When SrEuAg2Cu2Ge4 [C222] is calculated with SevenNet-0 (machine-learned potential), the formation energy from the elements is -0.37 eV/atom.
We ran r2SCAN on WCr2PtC [P4/mmm] ((001)-plane biaxial strain: +0.5%) and found that its lattice strain perpendicular to the (001) planes is -0.136 %.
When Sc3P2Bi [P6_3/mmc] is calculated with r2SCAN, the unit cell dimension a is 3.829 angstrom, the unit-cell parameter c is 20.08 angstrom, the density is 5.285 g/cm3 and the average nearest-neighbor distance is 2.698 angstrom.
When Mg3HfTi2Pt6 [Cmmm] is calculated with optB86b-vdW, the total magnetic moment per atom is 0.11 μB per atom.
We ran PBEsol on Mg2SbP3 [Cmc2_1] and found that its computed E_gap is 0.80 eV.
We ran PBEsol on Sr4CuO5 [I4/m] and found that its largest local magnetic moment (spin contribution) is 0.536 Bohr magnetons.
When C7H5NO5 [P-1] is calculated with HSE06+D3, the computed min. direct gap is 3.643 eV and the m_h* (harmonic average over directions) is 3.151 m0.
We ran r2SCAN0 on BaGa2HfO6 [P4/mmm] and found that its computed min. direct gap is 4.926 eV.